Calculated properties

Compound, System, Method, Remark, Arrhenius activation energy for product desorption into the gas phase at 250 °C [eV], log10 of the first-order rate constant for desorption of the gaseous product in s⁻¹ at 250 °C
amorphous SiO2 with 4.1 OH per nm², "reaction O-H* + Ru(EtCp)2 → O-Ru(EtCp)* + EtCpH (Ru(EtCp)2 = bis(ethylcyclopentadienyl)ruthenium) at a full inhibitor layer of pivalic acid (bound by tBuCOOH + OH* → C5H9O2* + H2O; 2.8 per nm²), less one molecule per cell,, 1.45 nm² cell, gas at 10 Pa", transition-state theory on rev-vdW-DF2//r2SCAN+rVV10, not checked against measurements; one patch of a glass that a learned potential made; the separated products may be too high; the slab has a lower form; with estimated vibrations, 1.20, 6.2
(0001) surface of β-Si3N4 with 6.0 OH and 6.0 NH groups per square nanometre, "reaction O-H* + RuCp2 → O-Ru(C5H5)* + CpH (RuCp2 = bis(cyclopentadienyl)ruthenium), 1.50 nm² cell, gas at 10 Pa", transition-state theory on ωB97M-V//r2SCAN+rVV10, not checked against measurements; the slab has a lower form, 1.34, 6.1